DFT results

Si3N4 (amorphous, with F and NH, rearranged), one impact of a neutral 25 eV Ne atom, incident along the normal, aimed at a point 0.1 Å from the highest Si atom, on a line that passes 0.69 Å from F 0.6 Å above the top and 0.10 Å from Si 0.8 Å below the top, slab at 0 K, depths below the host's highest atom, negative above it | r²SCAN molecular dynamics (remark: one trajectory, not a mean; a learned potential made the glass) | kinetic energy of the slab (at 249.1 fs) 7.26 eV
copper (111) after deposition of 9.1 Cl per nm² onto the bare surface, one impact of a neutral 35 eV Ar atom, incident along the normal, on a line that passes 0.84 Å from Cl 1.6 Å above the top and 0.17 Å from Cu 0.4 Å below the top, slab at 0 K, depths below the host's highest atom, negative above it | r²SCAN molecular dynamics (remark: one trajectory, not a mean) | kinetic energy of the slab (at 1 fs) 0.00 eV | kinetic energy of the slab (at 6 fs) 0.00 eV | kinetic energy of the slab (at 11 fs) 0.01 eV | kinetic energy of the slab (at 16.2 fs) 0.33 eV | kinetic energy of the slab (at 22.2 fs) 4.25 eV | kinetic energy of the slab (at 29.8 fs) 13.05 eV
Si(100)-(2×1) dimer rows capped with one H per dimer atom, 3.4 H per nm² swapped for F, one impact of a neutral 25 eV Ar atom, incident along the normal, on a line that passes 1.44 Å from F 1.5 Å above the top and 1.75 Å from Si at the top, slab at 0 K, depths below the host's highest atom, negative above it | r²SCAN molecular dynamics (remark: one trajectory, not a mean) | kinetic energy of the slab (at 39 fs) 4.19 eV | kinetic energy of the slab (at 46.4 fs) 4.50 eV | kinetic energy of the slab (at 79.4 fs) 6.50 eV | kinetic energy of the slab (at 143.9 fs) 6.10 eV | kinetic energy of the slab (at 190.4 fs) 7.68 eV | kinetic energy of the slab (at 244.4 fs) 6.88 eV
fluorinated m-HfO2(-111) slab with F coverage of 18.3 nm⁻², one impact of a neutral 25 eV Ar atom, incident at 55° from the normal, on a line that passes 1.85 Å from F 1.2 Å above the top and 0.91 Å from F 0.9 Å above the top, slab at 0 K, depths below the host's highest atom, negative above it | r²SCAN molecular dynamics (remark: the total energy wasn't well conserved; one trajectory, not a mean) | kinetic energy of the slab (at 1.2 fs) 0.00 eV | kinetic energy of the slab (at 7.1 fs) 0.00 eV | kinetic energy of the slab (at 13 fs) 0.00 eV | kinetic energy of the slab (at 18.9 fs) 0.00 eV | kinetic energy of the slab (at 24.8 fs) 0.00 eV | kinetic energy of the slab (at 30.8 fs) 0.04 eV